Simulation summary

r²SCAN-D4//ωB97X-D3(BJ) predicts that the gas-phase dissociative electron attachment e⁻ + SiMe2Br → SiMe2⁻ + Br (remark: not checked against measurements) has a thermodynamic energy threshold E_thr at 0 K of 2.79 eV.